DFT results

PBEsol gives CsRbGeBr4 in I4mm, No. 107 an energy of formation of -1.42 eV per atom.
LDA predicts that Sb2S5 in C2/c has an energy of formation of 0.04 eV per atom.
PBEsol gives TiSi3C4 in P3m1, No. 156 a lowest optical phonon at the zone centre (negative if imaginary) of 106.5 cm⁻¹, a mean lattice thermal conductivity at 300 K of 125.1 W/(m K), a lattice thermal conductivity across the c axis at 300 K of 163.1 W/(m K), a lattice thermal conductivity along the c axis at 300 K of 49.14 W/(m K), a mean lattice thermal conductivity at 300 K with a single isotope of each element of 140.7 W/(m K) and a mean electronic relative permittivity of 10.22.
r2SCAN gives PtSe in P42/mmc, No. 131 a volume of 21.7 Å³ per atom.